the reaction CH2CHCHC* → CHCHCHC* + H* on Ru(10-11) was studied in harmonic transition-state theory on RPBE//rev-vdW-DF2, where its log10(kf/s⁻¹) at 200 °C equals 9.9, its log10(kf/s⁻¹) at 300 °C equals 10.5, its log10(kf/s⁻¹) at 400 °C equals 10.9 and its log10 of the reverse rate constant in s⁻¹ at 300 °C, per site at unit coverages equals 6.4.
the reaction of Mo(acac)2* with H* to form Mo(acac)* and Hacac* on the Mo(110) surface (Hacac: acetylacetone (enol), acac: acetylacetonate) was studied in harmonic transition-state theory on optB88-vdW//rev-vdW-DF2 (remark: the same calculation in rev-vdW-DF2 missed its lab check on barriers; a lower path, on which other bonds change too, may exist; only an estimate, as no saddle converged), where its log10 of the forward rate constant in s⁻¹ at 200 °C, per site at unit coverages equals -19.7, its log10 of the forward rate constant in s⁻¹ at 300 °C, per site at unit coverages equals -13.9, its log10 of the forward rate constant in s⁻¹ at 400 °C, per site at unit coverages equals -9.8 and its log10 of the reverse rate constant in s⁻¹ at 300 °C, per site at unit coverages equals 0.5.